Calculated properties

Crystal, Case, Theory, Remark, Isotropic ²⁷Al HFCC [MHz], b(²⁷Al) = (A_∥ − A_iso)/2 [MHz]
wurtzite aluminum nitride, "substitutional Si impurity at the Al site adjacent to a substitutional C impurity at the N site (Si(Al)–C(N)), charge +1, spin 1/2, about Cs symmetry, nucleus: Al with 3 N at 1.86 to 1.87 Å and 1 C at 2.11 Å, 2.11 Å from the atom with the most spin", PBEsol on HSE06 geometries, the isotropic part lacks core polarization, 16.8, 12.8